First-principles data

[r²SCAN] Ta2Bi2SrO9 (I4/mmm, #139), neutral vacant O site (Va(O)), under oxygen-rich conditions: defect formation enthalpy ΔHf = 4.31 eV
[r2SCAN+rVV10] GaAlN2 (P3m1), neutral Al vacancy, Al-rich: defect formation enthalpy ΔHf = 9.54 eV
[r²SCAN] SnIrLa3 (Pnma, #62), neutral vacant La site (Va(La)), under lanthanum-rich conditions: defect formation enthalpy ΔHf = 2.25 eV
[r²SCAN] Al14Sr12O33 (P1, #1), neutral vacant Sr site (Va(Sr)), under strontium-rich conditions: defect formation enthalpy ΔHf = 6.43 eV
[r2SCAN+rVV10] NaGeSbTe3 (P3m1, #156), neutral vacant Te site (Va(Te)), under tellurium-rich conditions: defect formation enthalpy ΔHf = 1.82 eV
[r²SCAN] BiRbO2 (C2/c, #15), neutral vacant O site (Va(O)), under oxygen-rich conditions: defect formation enthalpy ΔHf = 3.39 eV
[r²SCAN] Hf3Lu4O12 (P-1, #2), neutral vacant Hf site (Va(Hf)), under hafnium-rich conditions: defect formation enthalpy ΔHf = 15.80 eV
[r²SCAN] CdBeGe2As4 (I-4, #82), neutral vacant Cd site (Va(Cd)), under cadmium-rich conditions: defect formation enthalpy ΔHf = 2.09 eV
[r2SCAN+rVV10] ZrAsTe (Immm, #71), neutral vacant Te site (Va(Te)), under tellurium-rich conditions: defect formation enthalpy ΔHf = 2.65 eV
[HSE06] 2H-AlCuO2 (P6_3/mmc, #194), neutral vacant O site (Va(O)), under oxygen-rich conditions: defect formation enthalpy ΔHf = 5.84 eV
[r2SCAN+U] ordered PbZr0.2Ti0.8O3 (Cmm2, #35), neutral vacant O site (Va(O)), under oxygen-rich conditions: defect formation enthalpy ΔHf = 5.45 eV
[r2SCAN+rVV10] Pt5Gd3 (P-62m, #189), neutral vacant Pt site (Va(Pt)), under platinum-rich conditions: defect formation enthalpy ΔHf = 2.01 eV